Calculated properties

Compound  Symmetry  System  Functional  Remark  Work function [eV]  lab value
rhombohedral Hf3N4Zr  No. 166  (11-20) surface, 4.8 Å thick film  GGA-PBE  -  3.6  -
tetragonal InLiO  No. 123  (110) surface, 6.2 Å thick film  LDA  -  4.1  -
CdSnAs2  R-3m  (11-20) surface, 6.0 Å film  RPBE  -  4.0  -
Ag2In5  -  slab model of the (001) surface, around 7 Å thick, {210} surface in the parent cubic setting, substitutional Sn on the outermost In sites  GGA-PBEsol  -  4.0  -
Li  -  slab model of the (11-20) surface, t ≈ 8 Å, outermost Li atoms replaced with Ag  LDA  -  4.3  -
NiIn2  I4/mcm  (101) surface, 4.2 Å film  GGA-PBE  -  4.1  -
tetragonal CeGeNi2Si  No. 107  (100) surface, 8.2 Å thick film  GGA-PBE  -  3.9  -
B27 SiTi  -  (100) surface, 13.1 Å thick film  r²SCAN  -  2.9  -
rhombohedral TaTe2  No. 166  two-dimensional crystal, 2L  PBE+D3(BJ)  -  4.4  -
Ta2AsP  P-6m2  (11-20) surface, 8.3 Å film  revPBE  -  4.0  -
half-Heusler FeSbV  -  (110) surface, 8.1 Å thick film  GGA-PBEsol  doubtful  4.4  -
tetragonal CuP2Sc  No. 129  (100) surface, 3.6 Å thick film  GGA-PBE  -  4.6  -
Cr  -  slab model of the (111) surface, with a thickness of about 11 Å  rVV10  -  4.4  -
cubic GeRu  No. 221  (110) surface, 12.9 Å thick film  GGA-PBEsol  -  4.9  -
monoclinic As4HfMo  No. 8  (010) surface, 5.0 Å thick film  r²SCAN  -  4.2  -
MnP-type PtSi  -  (010) surface, 9.0 Å thick film  GGA-PBEsol  -  5.0  PtSi (Pnma): work function = 4.97 eV
hexagonal diamond Sn  -  (0001) surface, 11.3-Å-thick slab passivated with hydrogen  vdW-DF-C09  doubtful  4.5  -
Cu  -  slab model of the (110) surface, t ≈ 10 Å, outermost Cu atoms replaced with Ni  GGA-PBE  doubtful  4.5  -
L12 Pd3Sn  -  (111) surface, 4.7 Å thick film  GGA-PBE  -  4.9  -
orthorhombic MoSi4W  No. 65  (010) surface, 11.7 Å thick film  GGA-PBEsol  -  4.5  -
orthorhombic MoW  No. 74  (001) surface, 4.5 Å thick film  r²SCAN  -  4.5  -
TiMo2  Fmmm  (010) surface, 4.6 Å film  GGA-PBE  -  4.5  -
Al2NP  R-3m  (11-20) surface, 9.4 Å film  GGA-PBEsol  -  4.7  -
hcp Au  P63/mmc  (10-10) surface, 10.1 Å film  r²SCAN  -  5.3  Au (phase not stated): work function = 5.1 eV (measured in UHV)